Calculated properties

Q: What does r2SCAN give for Cd$_2$LaTlSe$_4$ (No. 164)?
A: The net magnetic moment μ is 0.00 μ_B/atom.